DFT results

Within r2SCAN+SOC, V<sub>Si</sub><sup>×</sup> (next to 3 C and 1 Ge) in Si<sub>4</sub>C<sub>3</sub>Ge [Pmn2<sub>1</sub>] (32-atom cell) is found to have an electronic density of states near the Fermi level (within about 0.4 eV) of 0.098 states/eV per atom.
Within mBEEF, Mg<sub>2</sub>IrCuO<sub>6</sub> [R3] is found to have an electronic density of states near the Fermi level (within about 0.4 eV) of 0.572 states/eV per atom.